{"compound": "bare (110) face of tungsten", "system": "MoCl5 adsorbed on a full inhibitor layer of thiophene (bound by thiophene → C4H4S*; 2.7 per nm²), less one molecule per cell,, surface cell area 1.48 nm², p = 10 Pa", "method": "transition-state theory on rev-vdW-DF2//r²SCAN+rVV10", "remark": "not checked against measurements; with estimated vibrations", "log10 of the equilibrium fractional coverage of the molecular (non-dissociated) precursor state at 400 °C, ignoring its reactions": 0.0}